- La3Nb8O24 in C2/m: r²SCAN shortest Nb–O bond length 1.91 angstrom, shortest La–O bond length 2.57 angstrom
- CrTlBr2F in P4/mmm: r2SCAN+U+rVV10 shortest Cr–F bond length 1.96 angstrom, shortest Cr–Br bond length 2.74 angstrom, shortest Tl–Br bond length 3.36 angstrom
- Ga8PtMg2 in P4/mmm: r²SCAN shortest Pt–Ga bond length 2.57 angstrom, Ga–Ga nearest-neighbor distance 2.81 angstrom, shortest Mg–Ga bond length 2.89 angstrom
- NpScCaO6 in P-31c: r²SCAN shortest Np–O bond length 2.01 angstrom, shortest Sc–O bond length 2.10 angstrom, shortest Ca–O bond length 2.41 angstrom
- Al5O8 in P6_3mc: r²SCAN shortest Al–O bond length 1.80 angstrom
- Ca2SrBa9 in P4/mmm: r²SCAN Ba–Ba nearest-neighbor distance 4.30 angstrom, shortest Ba–Ca bond length 4.30 angstrom, shortest Ba–Sr bond length 4.37 angstrom
- TiFeCuGa in F-43m: r²SCAN shortest Fe–Ga bond length 2.57 angstrom, shortest Ti–Cu bond length 2.57 angstrom, shortest Ti–Fe bond length 2.57 angstrom
- Cu10LaBa in Pmmm: r²SCAN Cu–Cu nearest-neighbor distance 2.48 angstrom, shortest La–Cu bond length 2.99 angstrom, shortest Ba–Cu bond length 3.08 angstrom
- PrCoGe in P4/nmm: r²SCAN shortest Co–Ge bond length 2.49 angstrom, shortest Pr–Co bond length 2.96 angstrom
- CrSc3Na4O8 in R-3m: r2SCAN+U shortest Cr–O bond length 2.06 angstrom, shortest Sc–O bond length 2.11 angstrom, shortest Na–O bond length 2.39 angstrom
- Al12WMg16 in R3m: r²SCAN Al–Al nearest-neighbor distance 2.59 angstrom, shortest Mg–W bond length 2.75 angstrom, shortest Mg–Al bond length 2.86 angstrom, Mg–Mg nearest-neighbor distance 2.95 angstrom
- RuNiTeO6 in P-31c: r2SCAN+U shortest Te–O bond length 1.96 angstrom, shortest Ru–O bond length 1.98 angstrom, shortest Ni–O bond length 2.12 angstrom